Computed values

Calculations on the Au adatom on single-layer 1T-HfS2 with r2SCAN+rVV10 (remark: this method missed its lab check on barriers; may depend on the cell and k-mesh) yield a hopping diffusion barrier in the easiest direction of 0.152 eV.
With DFT-PBEsol, we obtain for the band of the antisymmetric deformation of CH3 bonded to N (12 modes per cell) at the reacting site after the step O-SiMe3* + Sn(NMe2)4 → O-Sn(NMe2)3* + SiMe3(NMe2) (earlier: SiMe3(NMe2) binds at O-H and loses NMe2 as HNMe2) on low-cristobalite SiO2(101) (single-silanol coverage: 4.9 nm⁻²) (1.6 nm² cell) (remark: not checked against measurements; the product may have lower forms) an infrared intensity (per cell, field normal to the surface) of 37 km/mol.
With r2SCAN+rVV10, we obtain for one triplet O2 molecule in amorphous HfAl2O5 network (at one cell's lowest site, centred 0.75 Å from the nearest atom of the undisturbed glass, closest contact O to Al 2.02 Å) (remark: not checked against measurements; a learned potential made the glass; bonds of the glass change; the search can miss sites where the gas takes an electron or reacts; the gas is partly an ion, which semilocal DFT favours; some of the gas's spin passes to the glass) a solution energy (from the free gas, negative if bound) of 0.18 eV and a zero-point correction to the solution energy of 0.07 eV.
With DFT (LDA), we obtain for NaCl-type SrO with 1 Mg substituted for Sr per 16 formula units (stress-free, space group R3m, pseudocubic axes a ≤ b ≤ c) (remark: the same calculation in PBEsol on the r2SCAN+rVV10 structure missed its lab check) an optical permittivity along a of 3.87, an optical permittivity along b of 3.87 and an optical permittivity along c of 3.87.
With DFT-HSE06, we obtain for Ga on the As sublattice near the interface of an Al0.25Ga0.75As film pseudomorphic to GaAs(001) (0.9 Å into the GaAs from interface 1, at a site bonded to 4 Ga) (remark: one site in one model; not converged with the cell's size; this method missed its lab check) a vertical level above valence band of GaAs (charge -1 to -2) of 1.00 eV, a relaxation energy after the vertical transition (charge -1 to -2) of 0.24 eV, a vertical level above valence band of GaAs (charge -2 to -1) of 0.55 eV, a relaxation energy after the vertical transition (charge -2 to -1) of 0.21 eV and a mass-weighted displacement ΔQ between the charge states (-1/-2) of 2.5 amu^½ Å.
Calculations on the reaction NiCpN* → Ni(Cp)* + N* on Al-terminated NiAl(100) with rev-vdW-DF2 yield a Ni-N distance in the transition state (breaking bond) of 2.13 Å, a magnitude of the transition state's imaginary frequency (rigid slab) of 48 cm-1, a net Bader charge on the adsorbate in the transition state of -4.38 e and a zero-point correction to the forward barrier of -0.03 eV.
With DFT-r2SCAN, we obtain for P on N's site next to a vacancy of N in wurtzite GaN (space group P63mc) (charge -1, Cs symmetry, atom: the defect's P, with 4 Ga as neighbours) an on-site force constant (stiffest axis, with all other atoms held) of 20.1 eV/Å², an on-site force constant (middle axis, with all other atoms held) of 18.7 eV/Å² and an on-site force constant (softest axis, with all other atoms held) of 18.2 eV/Å².
Calculations on the etch step *TaBr4 + *Br → TaBr5(g) (the Ta is an adatom, and takes Br from the terrace) on Ta(110) with 0.8 Br/nm² on the terrace (1.23 nm² cell) with RPBE//r2SCAN+rVV10 (remark: not checked against measurements) yield a reaction energy (to the separated products) of 3.96 eV.
With r2SCAN+rVV10, we obtain for a cluster of 5 Au atoms on the bare InP(110) surface (remark: this method missed its lab check; reactions weren't searched for, so a lower one may exist) an energy of a form that breaks surface bonds, relative to the lowest intact form of -0.44 eV.
With r2SCAN with half a core hole, we obtain for an O atom (of a hydroxyl; neighbours In at 2.13 Å (which has 6 O), In at 2.17 Å (6 O); H at 0.980 Å; 0.98 Å from the defect) at interstitial H (charge +1; as a hydroxyl; nearest metals Ga at 2.4 Å, In at 2.5 Å, Ga at 2.6 Å, In at 2.7 Å and Ga at 2.8 Å) in In-Ga-O in the amorphous phase (In:Ga at. ratio 1:2) (1 eV broadening, energy scale calibrated to ZnO's measured peak) (remark: such values missed their lab check; a learned potential made the glass) an onset of the O K-edge absorption (where the cross-section reaches 0.25 Mb) of 532.96 eV, a centroid of the O K-edge absorption (over 528 to 548 eV) of 539.78 eV and a peak energy of the O K-edge absorption (the only peak) of 539.5 eV.
Calculations on an O atom (bonded to 1 Ga and 2 Zn; 2.62 Å from the defect) at an O vacancy with one H 4.2 Å away (charge -1; as H on metal; the missing O was bonded to 1 Ga and 3 Zn; the metals nearest to the vacant site are Zn at 1.4 Å, Zn at 1.4 Å, Zn at 1.6 Å, Zn at 3.4 Å and Zn at 3.4 Å) in a-InGaZnO (In:Ga:Zn = 1:3:6) with LAK on r2SCAN geometries (remark: such values missed their lab check; a learned potential made the glass; metals trap two of the electrons, and in HSE06 such forms are almost never as stable as charge +1) yield a quadrupole coupling C_Q of ¹⁷O of 4.48 MHz.
Calculations on the band of the antisymmetric N-H stretch of NH2 bonded to Si (the higher in wavenumber of 2 such; one mode per cell) at the reacting site after the step N-H* + SiMe3(NMe2) → N-SiMe3* + HNMe2 on a-Si3N4 with NH2 and NH surface densities of 4.3 and 4.3 nm⁻² (1.2 nm² cell) with rev-vdW-DF2 (remark: such values missed their lab check in r2SCAN+rVV10; one small patch, and a learned potential made the glass; the product may have lower forms) yield a harmonic wavenumber of 3480 cm-1.
With rev-vdW-DF2 on r2SCAN+rVV10 geometries, we obtain for Y/1H-MoTe2 monolayer with one upper-face Te monovacancy (one Y atom, no substrate) (remark: the same calculation in r2SCAN+rVV10 missed its lab check; the highest hop lies on one face, not in the crossing) an energy relative to the free atom (at the transition state for passing through) of -1.88 eV and an energy relative to an adatom on the pristine sheet (at the transition state for passing through) of 0.00 eV.
With DFT-HSE06, we obtain for a complex of an Al atom occupying an Y lattice site and a H interstitial defect in C-type Y2O3 (charge 0, spin 1/2, on the Y site with 6 O at a mean 2.28 Å, about C1 symmetry, nucleus: H with 1 O at 1.90 Å and 4 Y at 2.27 to 2.70 Å, part of the defect and with the most spin) (remark: this charge is never the stable one) an isotropic ¹H hyperfine coupling a of 959 MHz, an axial ¹H hyperfine coupling b (A∥ = a + 2b) of -1.99 MHz, a net spin on the atom (in its Voronoi cell) of 0.546 electrons, a net s spin on the atom (in its PAW sphere) of 0.255 electrons and a net p spin on the atom (in its PAW sphere) of 0.001 electrons.
With rev-vdW-DF2, we obtain for solid Li(C17H35N4) (C17H35N4 has SMILES CCN(CC)CCN=C(C)C=C(C)[N-]CCN(CC)CC) (molecular crystal, space group P-1, 4 formula units per primitive cell) a mean Li-N bond length of 2.070 Å, a shortest intermolecular H-H contact of 2.03 Å, a shortest intermolecular C-H contact of 2.69 Å, a shortest intermolecular N-H contact of 2.75 Å and a shortest intermolecular C-Li contact of 3.79 Å.
With DFT-HSE06, we obtain for a Co atom occupying a Zr lattice site in baddeleyite (ZrO2) (charge +1, spin 2, about C1 symmetry, nucleus: Zr with 7 O at 2.04 to 2.28 Å, 3.15 Å from the atom with the most spin) (remark: hardly checked against measurements for such a metal; a lower, rearranged state exists; the ground state is unsure; the isotropic part lacks core polarization) an axial ⁹¹Zr hyperfine coupling b (A∥ = a + 2b) of -0.72 MHz.